Simulation summary

cubic cadmium(II) selenide (#216) / r2SCAN+rVV10 / average linear thermal expansion coefficient at room temperature: 2.9 ppm/K / linear thermal expansivity α averaged over the range 300–1000 K: 3.2 ppm/K / mean linear CTE at room temperature (full QHA): 3.0 ppm/K / average Gruneisen parameter at room temperature: 0.33 / thermal pressure coefficient at room temperature: 0.47 MPa/K / relative volume increase due to zero-point motion: 0.29 % of volume; vs experimental value: CdSe (P63mc): linear thermal expansion coefficient 3.8 10⁻⁶/K (300 K)
HfZrO4 (Cmmm) / r²SCAN / average linear thermal expansion coefficient at room temperature: 3.2 ppm/K / linear thermal expansivity α averaged over the range 300–1000 K: 4.3 ppm/K / mean linear CTE at room temperature (full QHA): 3.3 ppm/K / average Gruneisen parameter at room temperature: 0.81 / thermal pressure coefficient at room temperature: 2.0 MPa/K / relative volume increase due to zero-point motion: 0.49 % of volume
Ca6HfO8 (Fm-3m) / r²SCAN / average linear thermal expansion coefficient at room temperature: 11.1 ppm/K / linear thermal expansivity α averaged over the range 300–1000 K: 12.4 ppm/K / mean linear CTE at room temperature (full QHA): 11.6 ppm/K / average Gruneisen parameter at room temperature: 1.50 / thermal pressure coefficient at room temperature: 3.5 MPa/K / relative volume increase due to zero-point motion: 0.80 % of volume
ordered Mg0.125Cd0.875Te (#216) / r2SCAN+rVV10 / average linear thermal expansion coefficient at room temperature: 4.7 ppm/K / linear thermal expansivity α averaged over the range 300–1000 K: 5.0 ppm/K / mean linear CTE at room temperature (full QHA): 4.9 ppm/K / average Gruneisen parameter at room temperature: 0.51 / thermal pressure coefficient at room temperature: 0.59 MPa/K / relative volume increase due to zero-point motion: 0.28 % of volume
spinel Sc2ZnO4 / r²SCAN / average linear thermal expansion coefficient at room temperature: 7.1 ppm/K / linear thermal expansivity α averaged over the range 300–1000 K: 8.6 ppm/K / mean linear CTE at room temperature (full QHA): 7.3 ppm/K / average Gruneisen parameter at room temperature: 1.27 / thermal pressure coefficient at room temperature: 3.4 MPa/K / relative volume increase due to zero-point motion: 0.75 % of volume
A15 Mo3Al (Pm-3n) / r²SCAN / average linear thermal expansion coefficient at room temperature: 6.0 ppm/K / linear thermal expansivity α averaged over the range 300–1000 K: 6.6 ppm/K / mean linear CTE at room temperature (full QHA): 6.2 ppm/K / electronic contribution to the thermal expansion coefficient: 0.1 ppm/K / average Gruneisen parameter at room temperature: 1.69 / thermal pressure coefficient at room temperature: 4.2 MPa/K; vs experimental value: linear thermal expansion coefficient 8 10⁻⁶/K (approximate)
ferroelectric LiTaO3 (R3c) / r²SCAN / average linear thermal expansion coefficient at room temperature: 11.3 ppm/K / linear thermal expansivity α averaged over the range 300–1000 K: 13.4 ppm/K / mean linear CTE at room temperature (full QHA): 12.1 ppm/K / average Gruneisen parameter at room temperature: 1.45 / thermal pressure coefficient at room temperature: 4.3 MPa/K / relative volume increase due to zero-point motion: 1.07 % of volume; vs experimental value: linear thermal expansion coefficient 4.2 10⁻⁶/K (single crystal, along c, 300 K, congruent composition)
Ru3TiO8 (#71) / r²SCAN / average linear thermal expansion coefficient at room temperature: 4.8 ppm/K / linear thermal expansivity α averaged over the range 300–1000 K: 6.1 ppm/K / mean linear CTE at room temperature (full QHA): 4.9 ppm/K / average Gruneisen parameter at room temperature: 1.21 / thermal pressure coefficient at room temperature: 3.5 MPa/K / relative volume increase due to zero-point motion: 0.65 % of volume
Sc6Pd7Al16 (Fm-3m) / r²SCAN / average linear thermal expansion coefficient at room temperature: 11.6 ppm/K / linear thermal expansivity α averaged over the range 300–1000 K: 12.5 ppm/K / mean linear CTE at room temperature (full QHA): 12.3 ppm/K / electronic contribution to the thermal expansion coefficient: 0.1 ppm/K / average Gruneisen parameter at room temperature: 1.82 / thermal pressure coefficient at room temperature: 4.2 MPa/K
orthorhombic zinc silicon nitride (#33) / r²SCAN / average linear thermal expansion coefficient at room temperature: 4.2 ppm/K / linear thermal expansivity α averaged over the range 300–1000 K: 5.8 ppm/K / mean linear CTE at room temperature (full QHA): 4.3 ppm/K / average Gruneisen parameter at room temperature: 1.04 / thermal pressure coefficient at room temperature: 2.7 MPa/K / relative volume increase due to zero-point motion: 0.76 % of volume
BaO6 (#15) / r²SCAN / average linear thermal expansion coefficient at room temperature: 49.0 ppm/K / average Gruneisen parameter at room temperature: 1.50 / thermal pressure coefficient at room temperature: 3.1 MPa/K / relative volume increase due to zero-point motion: 1.52 % of volume / equilibrium volume at room temperature: 17.06 A^3/atom / density at room temperature: 3.24 g/cm3
columbite calcium metaniobate / r²SCAN / average linear thermal expansion coefficient at room temperature: 8.5 ppm/K / linear thermal expansivity α averaged over the range 300–1000 K: 9.7 ppm/K / mean linear CTE at room temperature (full QHA): 8.8 ppm/K / average Gruneisen parameter at room temperature: 1.00 / thermal pressure coefficient at room temperature: 2.5 MPa/K / relative volume increase due to zero-point motion: 0.68 % of volume
delta-strontium metasilicate / r²SCAN / average linear thermal expansion coefficient at room temperature: 8.3 ppm/K / linear thermal expansivity α averaged over the range 300–1000 K: 9.4 ppm/K / mean linear CTE at room temperature (full QHA): 8.5 ppm/K / average Gruneisen parameter at room temperature: 0.85 / thermal pressure coefficient at room temperature: 1.7 MPa/K / relative volume increase due to zero-point motion: 0.67 % of volume
pyrite-type magnesium dioxide / r²SCAN / average linear thermal expansion coefficient at room temperature: 8.8 ppm/K / linear thermal expansivity α averaged over the range 300–1000 K: 11.0 ppm/K / mean linear CTE at room temperature (full QHA): 9.0 ppm/K / average Gruneisen parameter at room temperature: 1.15 / thermal pressure coefficient at room temperature: 3.6 MPa/K / relative volume increase due to zero-point motion: 1.09 % of volume
Ca4P2O (#139) / r²SCAN / average linear thermal expansion coefficient at room temperature: 15.4 ppm/K / mean linear CTE at room temperature (full QHA): 17.2 ppm/K / average Gruneisen parameter at room temperature: 1.76 / thermal pressure coefficient at room temperature: 3.0 MPa/K / relative volume increase due to zero-point motion: 0.67 % of volume / equilibrium volume at room temperature: 21.98 A^3/atom
GeV4S8 (F-43m) / r²SCAN / average linear thermal expansion coefficient at room temperature: 11.3 ppm/K / linear thermal expansivity α averaged over the range 300–1000 K: 12.3 ppm/K / mean linear CTE at room temperature (full QHA): 11.8 ppm/K / electronic contribution to the thermal expansion coefficient: -0.1 ppm/K / average Gruneisen parameter at room temperature: 1.04 / thermal pressure coefficient at room temperature: 2.1 MPa/K